Calculated properties

Ge2SbAsSe2 (P3m1)
functional: r2SCAN+rVV10
average volume per atom: 24.6 Å^3/atom